Formula; Symmetry; Functional; Heat of formation [eV/atom]
SmNi2Sb2; P4/nmm; r²SCAN; -0.66
Ra2LaI2Br5; P21/m; r2SCAN+rVV10; -2.23